Calculated properties

| crystal | space group | case | theory | remark | result |
|---|---|---|---|---|---|
| pyridine adsorbed on GaN(0001), with three F for every four top Ga atoms | - | molecularly adsorbed at 0.95 per nm² | r2SCAN+rVV10 | the slab has an unscreened polarization field; a bond of the surface opens | E_def(surface) 1.11 eV; energy cost of distorting the adsorbate from its free geometry to its adsorbed geometry 0.06 eV; adsorbate-surface interaction energy E_int at the adsorbed geometry -3.31 eV; nonlocal correlation contribution to the adsorption energy (dispersion) -0.36 eV |
| cubic Y2O3 | Ia-3, no. 206 | Al replacing Y, Y site, CN = 6 (O), d_avg = 2.28 Å, M = 0 μB (q = 0), 1 μB (q = -1) | DD-r2SCAN | from an extrapolated curve; such values missed their lab check | Franck–Condon relaxation energy in charge state -1 after a vertical transition from charge state 0 1.20 eV; Huang–Rhys factor on the q = -1 potential energy surface, starting from the q = 0 structure 31 |
| gaseous MoH2Cl2 | - | name: dichlorodihydridomolybdenum | G0W0@ωB97X-D3(BJ)//ωB97X-D3(BJ) | not checked against measurements | IE of occupied level 7, numbered from the top with degenerate levels merged 12.6 eV; IE of occupied level 8, numbered from the top with degenerate levels merged 12.6 eV; IE of occupied level 9, numbered from the top with degenerate levels merged 12.8 eV; IE of occupied level 10, numbered from the top with degenerate levels merged 13.0 eV; IE of occupied level 11, numbered from the top with degenerate levels merged 13.2 eV; IE of occupied level 12, numbered from the top with degenerate levels merged 13.4 eV |
| baddeleyite-type HfO2 | - | W interstitial, minimum-energy configuration at every charge state | DD-r2SCAN | not checked against measurements | relaxation volume for q = +1, E_F at the VBM 17.9 Å^3; relaxation volume in charge state +1 with the Fermi level at the conduction band minimum 19.1 Å^3 |
| SrF2 | Fm-3m, no. 225 | C1 (fluorite) structure, fully relaxed tensile deformation in the [110] direction | r²SCAN | not checked against measurements; in r2SCAN an instability sets in before the peak | engineering strain corresponding to the ideal tensile strength 25 % |
| Ni3Si | Pm-3m, no. 221 | interstitial P (P_i) diffusion, path through substitutional P formed by Ni kick-out, PH3/H2 atmosphere with 1 bar of each gas, ideal dilute behaviour assumed, compound formation excluded | PBEsol + harmonic transition-state theory on rescaled r2SCAN geometries and vibrations | not checked against measurements; the small cell strains the interstitial, raising its energy; the small cell strains the saddle, raising its energy; one saddle of the network is mostly a move of host atoms, with an assumed prefactor; one hop wasn't confirmed by a DFT saddle, so a barrier may be higher | common logarithm of the permeability coefficient in atoms per metre per second at 100 °C -20.0; common logarithm of the permeability coefficient in atoms per metre per second at 400 °C -0.9; common logarithm of the permeability coefficient in atoms per metre per second at 800 °C 8.1 |
| reaction CH3* → CH2* + H* on Si-terminated CoSi2(111) precovered with 5.4 CH3 per nm² | - | surface cell area 1.12 nm² | RPBE//rev-vdW-DF2 | the surface itself rearranges; counts from the reactant's rearranged layer | E_a,rev (from separately adsorbed products) 0.66 eV; E_TS(covered) − E_TS(clean), both relative to the gas phase 0.11 eV |
| amorphous Si3N4 functionalized with NH2 (4.3/nm²) and NH (4.3/nm²) | - | etch step (*N)3SiF + HF(g) + HF(g) → (*N)2SiF2 + *NH + HF(g) (HF breaking the Si-N back bond, with a second HF as the proton's relay), Si site with initial bond lengths Si-F 1.60 Å and Si-N 1.73, 1.76, 1.78 Å, breaking the 1.78 Å bond, 1.16 nm² cell | r2SCAN+rVV10 | not checked against measurements; its edge-sharing tetrahedra may be unusually reactive; one patch of a glass that a learned potential made; one site of one small amorphous model; the surface is metastable, as it has a lower form | E_rxn (non-interacting products minus non-interacting reactants) -2.08 eV; final-state energy relative to the separated reactants (products still adsorbed) -2.58 eV; desorption energy of the gas-phase product 0.49 eV |
| surface-hydroxylated anatase TiO2(001) (4.7 OH_t/nm²) | - | surface O atom (bonded to Ti, and to Ti of the adsorbate; level with the adsorbate-free surface's top heavy atom) beside the adsorbed product of the step O-H* + TiF4 → O-TiF3* + HF, surface coverage 0.78 nm⁻² | r2SCAN on r2SCAN+rVV10 geometries | the real surface's full reconstruction is left out; the product may have lower forms | atoms-in-molecules (AIM) charge on O in the ground state -1.07 e; Bader charge of O with the core hole (hole charge included) -0.68 e |
| wurtzite AlN | P63mc | Mg on Al's site next to Y on Al's site, in its lowest form at each charge | DD-r2SCAN | not checked against measurements | relaxation volume for q = +1, E_F at the VBM 16.8 Å^3; relaxation volume in charge state +1 with the Fermi level at the conduction band minimum 23.8 Å^3; strain derivative of the defect formation energy, dE_f/dε, for biaxial tension in the (001) plane, q = +1, E_F at the VBM -355 meV/%; dE_f/dε for uniaxial stress ∥ [100] (ε > 0 in tension, q = +1, E_F = E_VBM, min. over orientations) -142 meV/%; maximum strain derivative of the defect formation energy over orientations, uniaxial tension along [100], charge state +1, Fermi level at the VBM -109 meV/% |
| scandium-doped HfO2 in the polar Pca2_1 phase, Sc on 6.25% of cation sites with compensating V_O on 1.56% of O sites | - | biaxially strained (-1%) (001) film, single Hf30Sc2O63 SQS, coherent polarization reversal, O-crossing path through Pbcm (cation planes traversed) | PBEsol | not checked against measurements | switching barrier E_b 160.2 meV per formula unit; energy difference between the reversed and initial states at fixed dopant positions 1.7 meV per formula unit; half the switched polarization along c 66.8 μC/cm² |
| Zn2SnO4 (P4122) with 6.25% of the Zn sites occupied by Zr (1.5×10²¹ cm⁻³) | - | ordered neutral dopants, site CN = 6 (O neighbors), undoped-host lattice (r2SCAN), site sym. 2, w/o SOC | r²SCAN | not checked against measurements; another form is close in energy, and other methods may prefer it | doped-to-undoped band velocity ratio at the Fermi surface, corrected for supercell band folding 0.90; spectral weight of the band crossing E_F after unfolding 91 %; Zr-projected weight of the band at E_F 4.2 %; percentage contribution of the replaced atom to the undoped band at the Fermi level 0.8 % |
| InAlP2 in space group P-4m2 doped to 1.4×10²¹ cm⁻³ with S on the P sublattice (6.25% of sites) | - | ordered alloy, periodically repeated neutral dopants, lattice constants fixed at the undoped r2SCAN values, no SOC | r²SCAN | not checked against measurements | impurity scattering potential for electrons (rms matrix element times cell volume) at q = 1.11 Å⁻¹ and 0.14 eV from the conduction band edge 57 eV Å³ |
| hydroxylated (101) surface of α-cristobalite SiO2, 4.9 OH nm⁻², all single silanols | - | reaction O-Mn(C5H5)* + H2S → O-Mn(SH)* + CpH (co-reactant's ligand exchange; following O-H* + MnCp2 → O-Mn(C5H5)* + CpH; the grafted Mn is bonded to one O and one OH of the surface), 1.63 nm² surface cell | HSE06-D3(BJ)//r2SCAN+rVV10 | r2SCAN+rVV10 missed its lab check on barriers; the reference surface isn't in its lowest form; the reference surface relaxed to a lower form | barrier height referenced to the adsorbed state 0.37 eV; relative energy of the transition state (zero = separated reactants) -0.14 eV; ΔE‡_rev (adsorbed products) 0.79 eV; overall activation energy, largest rise from any state to a later one, with desorption included 0.77 eV |
| W | Im-3m, no. 229 | randomly distributed Ag_W substitutional defects, defect-to-lattice-site ratio 6.0:100 | PBEsol | - | root mean square deviation (RMSD) of atomic positions from the lattice sites 0.04 Å; ε₁,max over all cells, relative to the perfect crystal at equal volume, ±2 points 0.1 % |
| cleavage of the Si–O bond of Si(OH)F2-OH by F⁻ in water | - | 3 additional explicit water molecules, 1 M etchant, associative mechanism | ωB97M-V/C-PCM//B3LYP-D4 | this method missed its lab check | reactant-complex free energy at 25 °C, referenced to the free reactants -3.5 kJ/mol; G_rel of intermediate 2 (adduct, 25 °C, reference: reactants at infinite separation) 57.8 kJ/mol; Gibbs free energy change from the separated reactants to the product complex at 25 °C 9.5 kJ/mol |
| otherwise H-covered Ge(110) | - | reaction GeCl3* + H* → GeCl2* + HCl(g) (elimination from an adsorbed fragment; the group's Cl leaves with the other site's H) at two bonded surface atoms (Ge-GeCl3 and Ge-H), 1.36 nm² cell | r2SCAN+rVV10 | not checked against measurements | forward activation energy 1.90 eV; ΔE‡_rev (adsorbed products) 0.02 eV; overall activation energy, largest rise from any state to a later one, with desorption included 2.16 eV |
| beta-Ga2O3 | C2/m, no. 12 | complex formed by a H interstitial and a Ga-site vacancy, 4-coordinate Ga site, mean Ga–O bond length 1.84 Å, spin-only moments 2 μB (charge 0) and 1 μB (charge -1), charge 0 in a higher-lying local minimum | r²SCAN | one charge is never the lowest (negative U); the spin is unsure; this method missed its lab check | trap level E_t − E_v (1-/0) 0.35 eV; trap depth E_c − E_t (1-/0) 2.67 eV |
| amorphous In-Zn oxide (In:Zn = 1:3) | - | O atom (bonded to 4 Zn; 3.54 Å from the defect) at an O vacancy with one H 2.5 Å away (charge -1; as H on metal; the missing O was bonded to 1 In and 3 Zn; the metals nearest to the vacant site are Zn at 1.5 Å, Zn at 1.7 Å, In at 2.1 Å, Zn at 2.1 Å and Zn at 3.1 Å) | HSE06 on r2SCAN geometries | such values missed their lab check; a learned potential made the glass; it may ionize in a larger cell; metals trap two of the electrons, and in HSE06 such forms are almost never as stable as charge +1 | ¹⁷O quadrupolar coupling constant C_Q 1.88 MHz |
| amorphous In-Zn oxide (In:Zn = 1:2) | - | O atom (neighbours Zn at 1.95 Å (which has 4 O), Zn at 1.97 Å (4 O), In at 2.17 Å (5 O), In at 2.48 Å (6 O)), defect-free, quenched sample 6 | HSE06 ΔSCF on r2SCAN geometries | not checked against measurements; a learned potential made the glass | O 1s XPS binding energy shift vs. the mean over O atoms in the defect-free film -0.31 eV |
| single adatom of W on Ru(0001) with one quarter of its top-layer sites taken by Cr | - | - | transition-state theory on PBEsol | not checked against measurements; the added element's arrangement is assumed | hopping rate per path in the easiest direction at 25 °C 0.14 s⁻¹; hopping rate per path in the easiest direction at 100 °C 66 s⁻¹; hopping rate per path in the easiest direction at 250 °C 72000 s⁻¹; hopping rate per path in the easiest direction at 400 °C 3.4e+06 s⁻¹ |
| bare monoclinic ZrO2(-111) | - | Cl atom (bonded to Ta; Cl-Ta 2.32 Å) of intact adsorbed TaCl5, coverage 0.75 per nm² | PBEsol ΔSCF on r2SCAN+rVV10 geometries | its lab check passed, but had no case like this | E_B(Cl 2p3/2) (adsorbate-free surface E_vac = 0, calibrated to one experimental line) 203.66 eV |
| a-InGaZnO (In:Ga:Zn = 1:4:1) | - | O atom (bonded to 1 In and 2 Ga; 2.87 Å from the defect) at an O vacancy holding one H (charge +1; as H on metal; the missing O was bonded to 1 In, 1 Ga and 1 Zn; nearest metals Ga at 1.9 Å, In at 2.1 Å, Zn at 2.2 Å, Ga at 3.5 Å and Zn at 3.6 Å) | r²SCAN | such values missed their lab check; a learned potential made the glass | ¹⁷O quadrupolar coupling constant C_Q 6.76 MHz; EFG tensor asymmetry 0.17 |
| TiN(001)/a-ZrO2/TiN(001) (+5.2 O/nm²) | - | added O atom (bonded to 6 Ti at 2.19 to 2.21 Å; 4.3 Å into the electrode from the electrode's outer plane) at O on N's site (4.3 Å into the electrode from the electrode's outer plane) in a stack | LAK ΔSCF on r2SCAN geometries | atoms' shifts narrowly missed their lab check; one small model of the interface | Fermi-level-referenced O 1s binding energy (calibrated with one measured line) 531.59 eV |
| c-CH2CH2CH2CH2CH2CH2 on Ti5Si3(0001) with mixed Si/Ti termination | - | - | rev-vdW-DF2 | the program warned about an electronic state | change in zero-point energy upon adsorption -0.05 eV; net QTAIM charge on the adsorbate -0.04 e; adsorption-induced work function shift Δφ for a surface area of 1.44 nm² per adsorbate -0.61 eV; highest harmonic wavenumber of the adsorbate 2982 cm-1 |
| 4H-SiC | - | complex formed by Sc replacing Si and As replacing Si, minimum-energy configuration at every charge state | DD-r2SCAN | not checked against measurements | trap level E_t − E_v (0/1+) 0.41 eV; linear pressure coefficient of ε(+1/0) − E_VBM 4 meV/GPa; pressure coefficient of the depth of the (+1/0) charge transition level below the conduction band edge -1 meV/GPa |
| a-InGaZnO (In:Ga:Zn = 3:2:1) | - | In atom (bonded to 4 O; 3.92 Å from the defect) at an O vacancy (charge +2; the missing O was bonded to 1 In, 2 Ga and 1 Zn; nearest metals Zn at 2.4 Å, Ga at 2.5 Å, In at 2.8 Å, Ga at 2.9 Å and Ga at 3.5 Å) | r²SCAN | such values missed their lab check, which had only other elements; a learned potential made the glass; the sign means little, as η is near 1 | C_Q(¹¹⁵In) 274 MHz; EFG tensor asymmetry 0.96 |
| TiN | Fm-3m | cleavage through a sheet of Hf on Ti sites in the (100) plane, 2.79 Hf per nm² or 1 per 4 primitive cells of the plane, neutral cell, cut between atomic planes 2.12 Å apart, with Ti and N outermost on both sides | PBEsol on rescaled r2SCAN geometries | not checked against measurements | change in relaxed work of separation per Hf atom (bulk-to-surface segregation energy, negative if embrittling) -0.39 eV; relative change in relaxed cleavage energy compared with the pristine crystal -5.9 %; relaxed W_sep (total for the two surfaces) 2.80 J/m² |
| RuAl | Pm-3m, no. 221 | I interstitial, I_Al plus the kicked-out Al atom, p_HI = p_H2 = 1 bar, competing compounds not considered | r2SCAN+rVV10 on rescaled r2SCAN geometries | not checked against measurements; the lowest interstitial has a host atom off its site, which may take a high barrier to reach; the small cell strains the interstitial, raising its energy | log₁₀ solubility of I (I/host atomic ratio) at 100 °C -116.5; log₁₀ solubility of I (I/host atomic ratio) at 400 °C -66.6; log₁₀ solubility of I (I/host atomic ratio) at 800 °C -43.3 |
| zinc-blende InP | F-43m | Cd on In's site next to Si on In's site, charge 0, Cs symmetry, local vibrational mode: the highest of 8 found about its light atoms, mainly a stretch of P-Si | RPBE at r2SCAN's lattice | further local modes may be missing | harmonic wavenumber for a supercell of 64 lattice sites with single-k-point sampling 432 cm-1 |
| HfO2/SiO2 on Si(110) | - | Hf atom (bonded to 6 O at 1.96 to 2.15 Å; 5.2 Å from the defect's centre; 1.3 Å into the amorphous HfO2 from the SiO2/HfO2 interface nearest the channel's lower face) at interstitial H (charge +1; 0.2 Å into the amorphous SiO2 from the SiO2/HfO2 interface nearest the channel's lower face) in a stack | r2SCAN ΔSCF on HSE06 geometries | atoms' shifts narrowly missed their lab check; one small model of the interface; without the defect, a final state kept from drawing electrons into an empty level; a final state kept from drawing electrons into an empty level; the frozen core made Hf's shifts 21% too large in test molecules | defect-induced shift in the Hf 4f binding energy of the same atom 0.01 eV |
| reaction ZrCpCl3(g) + 2 SiH3CH3(g) → ZrSi2(s) + CpH(g) + 2 CH4(g) + 3 HCl(g) | - | - | optB88-vdW//rev-vdW-DF2 | this method missed its lab check, putting depositions too far uphill | reaction energy from total electronic energies 3.22 eV; ΔG_rxn (200 °C, each gas at 1 bar) 1.70 eV; ΔG_rxn (300 °C, each gas at 1 bar) 1.37 eV; ΔG_rxn (400 °C, each gas at 1 bar) 1.04 eV |